Computed values

(2×1) Si(100) with F on every dimer atom, one each, etch step F(g) → F (on its neighbour Si), with the surface's Si-Si parted (the first reaction of F• near the Si-Si back bond of (*Si)2SiF2; once the site has reacted with 1 F2), 1.18 nm² cell by rev-vdW-DF2//r2SCAN+rVV10 (remark: not checked against measurements) => reaction energy (from the separated reactants to the product) -3.37 eV
gas-phase dissociation Pt(CO)2(CNMe)⁻ → Pt(CO)(CNMe)⁻ + CO, CNMe: methyl isocyanide by ωB97M-V//ωB97X-D3(BJ) (remark: not checked against measurements) => dissociation energy at 0 K 0.92 eV